Calculated properties

1:2 ordered perovskite Ba<sub>3</sub>MgNb<sub>2</sub>O<sub>9</sub>, uniaxial [0001] strain of -2.4% / LDA / m<sub>h</sub>* (harmonic average over directions): 1.277 m0